Calculated properties

| formula | system | theory | remark | result |
|---|---|---|---|---|
| CH2CNH adsorbed on Co/Si-terminated CoSi2(110) | - | RPBE//rev-vdW-DF2 | the same calculation in rev-vdW-DF2 missed its lab check | adsorption energy (negative if bound) -1.52 eV; formation energy (against CH4(g), NH3(g) and H2(g)) 2.90 eV |
| Ru(cymene)(tmm) adsorbed on Ru(0001) precovered with 10.1 H per nm² | 1.59 nm² cell, cymene: p-cymene, tmm: trimethylenemethane | rev-vdW-DF2 | this method missed its lab check on clean surfaces; the search may have missed a lower arrangement of the layer | adsorption energy (negative if bound) -1.35 eV; change in adsorption energy from the clean surface (positive if weaker) 0.45 eV |